Calculated properties

Within DFT-r2SCAN, Li6 N6 U2 Zr1 [P-31m] is found to have a mean Bader basin volume V<sub>Bader</sub> of Li of 3.1 Å3, a mean Bader basin volume V<sub>Bader</sub> of U of 17.1 Å3, a mean Bader basin volume V<sub>Bader</sub> of Zr of 11.6 Å3 and a mean Bader basin volume V<sub>Bader</sub> of N of 17.2 Å3.

Within DFT-r2SCAN, Be1 C1 Ce2 Si1 [P2<sub>1</sub>/m] is found to have a shortest Be–C distance of 1.72 angstrom, a shortest Be–Si distance of 2.30 angstrom and a shortest Ce–C distance of 2.42 angstrom.

Within DFT-r2SCAN, Mg1 Tl2 Yb1 [Fm-3m] is found to have an ε<sub>2</sub>^inter(0.5 eV) of 119, an ε<sub>2</sub>^inter(0.75 eV) of 121, an ε<sub>2</sub>^inter(1 eV) of 87, an ε<sub>2</sub>^inter(1.25 eV) of 39, an ε<sub>2</sub>^inter(1.5 eV) of 22 and an ε<sub>2</sub>^inter(2 eV) of 10.

C<sub>4</sub>H<sub>6</sub>N<sub>10</sub> [P2<sub>1</sub>/c] was studied in r2SCAN+rVV10, where its elastic modulus c<sub>44</sub> equals 31.6 GPa, its elastic modulus c<sub>55</sub> equals 19.6 GPa, its elastic modulus c<sub>66</sub> equals 9.7 GPa, its elastic modulus c<sub>15</sub> equals 4.5 GPa, its elastic modulus c<sub>25</sub> equals 16.1 GPa and its elastic modulus c<sub>35</sub> equals 22.4 GPa.

Within DFT-r2SCAN, LaNbB4 [P6/mmm] is found to have a volume-normalised absorption cross-section of a small spherical particle in water over 400–700 nm of 12 μm²/μm³ and a volume-normalised absorption cross-section of a small spherical particle in water over 700–1350 nm of 4.3 μm²/μm³.

Ag1 Cs1 F6 Pd1 [P312] was studied in DFT-r2SCAN, where its per-atom electron population of the occupied Cs(5p) states equals 6.0, its Cs 5p-band center vs. VBM (occupied states) equals -6.04 eV, its per-atom electron population of the occupied Ag(4d) states equals 9.9, its Ag 4d-band center vs. VBM (occupied states) equals -0.59 eV, its per-atom electron population of the occupied Pd(4d) states equals 7.6 and its Pd 4d-band center vs. VBM (occupied states) equals -4.19 eV.

RbKGe2Br6 [C2/c] was studied in r2SCAN+rVV10, where its formation energy from the elements equals -1.13 eV per atom.

The 193Ir Mössbauer spectrum of Y2RhIr [P4/mmm] was studied in DFT-r2SCAN, where its Ir isomer shift δ (vs. Ir metal) equals 1.53 mm/s.

Cu4 Ge4 Hf1 Sc2 [Immm] was studied in DFT-r2SCAN, where its cell volume per atom equals 15.6 A^3/atom.

Within DFT-r2SCAN, C2 Nb2 Sc1 [C2/c] is found to have a shortest Nb–C distance of 2.10 angstrom and a shortest Sc–C distance of 2.28 angstrom.

Cr1 O8 S2 Tl1 [C2/m] was studied in r2SCAN+U, where its CBM effective mass equals 8.50 mₑ.

La2 N1 O1 [R-3m] was studied in DFT-r2SCAN, where its hyperbolic window width equals 0.00 eV and its mean interband ε″ (800–2500 nm) equals 0.63.

B2 Ni1 O6 Si1 [R-3] was studied in r2SCAN+U, where its K<sub>0</sub> equals 207 GPa.

Sc3Au2Zn9 [Immm] was studied in DFT-r2SCAN, where its hyperbolic window width equals 0.00 eV and its mean interband ε″ (800–2500 nm) equals 45.

Pd1 Sb1 Zr2 [P2<sub>1</sub>/m] was studied in DFT-r2SCAN, where its electronic density of states N(E<sub>F</sub>) with SO coupling equals 0.65 per eV per atom.

Within DFT-r2SCAN, Ir1 La1 P1 [P2<sub>1</sub>3] is found to have a per-atom electron population of the occupied P(3p) states of 3.5 and a phosphorus 3p band centre (filled states only, Fermi level at zero) of -4.56 eV.

Y4NiTe [Pnma] was studied in DFT-r2SCAN, where its per-atom electron population of the occupied Y(4d) states equals 2.2, its yttrium 4d band centre (filled states only, Fermi level at zero) equals -1.56 eV, its per-atom electron population of the occupied Ni(3d) states equals 8.8, its nickel 3d band centre (filled states only, Fermi level at zero) equals -1.93 eV, its per-atom electron population of the occupied Te(5s) states equals 1.6 and its tellurium 5s band centre (filled states only, Fermi level at zero) equals -12.50 eV.

Within DFT-r2SCAN, Cu1 Mg1 Zn4 [Pmma] is found to have a bare Drude plasma energy of 7.23 eV, a lowest of the three principal unscreened plasma energies of 6.97 eV, a first (lowest) plasmon energy of 12.28 eV, a plasmonic figure of merit −ε′/ε″ at 633 nm of 0.46, a solar-weighted absorptance of an optically thick sample of 22 % and a VLT (10 nm film) of 13 %.

Cd1 Cl2 Cs2 I2 [I4/mmm] was studied in r2SCAN+rVV10, where its per-atom electron population of the occupied Cs(5p) states equals 6.0, its Cs 5p-band center vs. VBM (occupied states) equals -6.55 eV, its per-atom electron population of the occupied Cd(4d) states equals 10, its Cd 4d-band center vs. VBM (occupied states) equals -7.20 eV, its per-atom electron population of the occupied I(5p) states equals 5.6 and its I 5p-band center vs. VBM (occupied states) equals -0.47 eV.

Within DFT-r2SCAN, Co1 Ge3 Sc2 [Cm] is found to have a formation energy from the elements of -0.56 eV per atom.

Br2 Ce1 Cl4 U1 [Pm] was studied in DFT-HSE06, where its theoretical bandgap energy equals 2.66 eV.

Within DFT-r2SCAN, Ca1 Co1 La2 Sr1 [P4/mmm] is found to have a bare Drude plasma energy of 2.58 eV, a lowest of the three principal unscreened plasma energies of 2.43 eV, a first (lowest) plasmon energy of 9.70 eV, a plasmonic figure of merit −ε′/ε″ at 633 nm of 0.04, a solar-weighted absorptance of an optically thick sample of 42 % and a VLT (10 nm film) of 27 %.

Within DFT-r2SCAN, Al2 Mg9 Sr1 [I4<sub>1</sub>/amd] is found to have a resistivity–mean free path product along the worst axis of 23.0 ×10⁻¹⁶ Ω m².

Al1 Li4 O6 Rh1 [C2] was studied in DFT-r2SCAN, where its EFG tensor eigenvalue V<sub>zz</sub> for Al equals 0.12 ×10²¹ V/m², its Al-site field-gradient asymmetry parameter equals 0.29, its unsigned quadrupole coupling constant (QCC) of Al equals 0.441 MHz, its highest nuclear quadrupole resonance frequency of aluminum equals 0.130 MHz, its EFG tensor eigenvalue V<sub>zz</sub> for Rh equals -9.08 ×10²¹ V/m² and its Rh-site field-gradient asymmetry parameter equals 0.17.